Computed values

Ti8C2N (C2/m); DFT-r2SCAN; smallest interatomic separation 2.037 Å
Ba2AgIn2 (C2/m); DFT-PBEsol; smallest interatomic separation 2.841 Å
Fe2P2O7 (C2/m); DFT-r2SCAN; smallest interatomic separation 1.523 Å
Ga2Sn2Bi (I4/mmm), (101)-oriented surface, 3.8 Å film; DFT-r2SCAN (remark: doubtful); smallest interatomic separation 2.612 Å